r2SCAN+rVV10 gives cubic thallium magnesium sulfide (Tl$_2$MgS$_4$) (space group Fd-3m) a density of 5.62 g cm⁻³, an energy above the convex hull of competing phases of 114 meV atom⁻¹ and a cohesion energy of 3.25 eV per atom.
DFT (r2SCAN) predicts that monoclinic Fe-Pt compound Fe$_3$Pt$_7$ (space group C2/m) has an atomic volume of 15 Å3/atom.
DFT (r2SCAN) gives trigonal HgGe$_5$Si$_2$SbAs (space group P3m1) a shear modulus of elasticity of 21 GPa and a Young's modulus of 52 GPa.
G₀W₀@r2SCAN gives triclinic cesium magnesium aluminum telluride (CsMg$_6$Al$_5$Te$_{14}$) (space group P1) a minimum direct G0W0 band gap (r2SCAN starting point) of 3.69 eV and a difference between the direct and fundamental band gaps (G0W0 from r2SCAN) of 0.06 eV.